Calculated properties

ordered GaAs₀.₆Sb₀.₄ in #119
functional: SevenNet-l3i5 (machine-learned potential)
volume: 26.0 Å³ per atom

Rb4OBr2 in I4/mmm, (100) surface, 8.1 Å film
functional: r2SCAN
electron affinity: 1.37 eV

NbS in #156, Ce_Nb, substitution level 1/18
functional: WC
density of states within about 0.4 eV of the Fermi level: 0.730 states/eV per atom

TaNi₂Al, thin film exposing the (110) face, roughly 13 Å in thickness, outermost Ni sites occupied by Pt
functional: PBEsol
mean distance to the nearest neighbour: 2.533 Å
height between the outermost atoms: 10.98 Å
distance from a replaced site to the nearest atom of the rest of the film: 2.549 Å

La₂Rh₃ZnGe₄ in #115, neutral Zn_Rh (4-fold site), 30 atoms/cell
functional: PBEsol
density of states within about 0.4 eV of the Fermi level: 0.536 states/eV per atom

(112̄0) AgAlSe₂ surface in #166, 7.4 Å thick layer
functional: r2SCAN
mean distance to the nearest neighbour: 2.448 Å
distance between the film's outermost nuclei: 6.966 Å
shortest distance between two atoms: 2.407 Å

SrScSn in P4/nmm, (100) surface, 9.5 Å film
functional: HSE06
theoretical band gap: 0.16 eV

NiCuZnAl in #216
functional: PBEsol
remark: without LO-TO splitting
highest zone-center phonon: 299 cm⁻¹